Calculated properties

Task: estimate the GGA-PBEsol result for perovskite LaNiO$_{3}$(11-20) surface in R-3c (film 5.4 angstroms in thickness).
Answer: specific surface energy 1.10 J m-2

Q: What does GGA-PBEsol give for trigonal ordered ZrNi$_{2}$In$_{0.5}$Ga$_{0.5}$(10-10) surface in P-3m1 (film 10.8 angstroms in thickness)?
A: The specific surface energy is 2.33 J m-2.

Task: estimate the r2SCAN+D3(BJ) result for rhombohedral Rh$_{2}$Pd$_{3}$(0001) surface in R-3m (film 11.1 angstroms in thickness).
Answer: specific surface energy 3.11 J m-2

Task: estimate the DFT-LDA result for tetragonal Al$_{2}$SiSe(110) surface in I-42d (film 6.0 angstroms in thickness) (remark: doubtful: it includes the strain energy of another functional's geometry).
Answer: specific surface energy 0.86 J m-2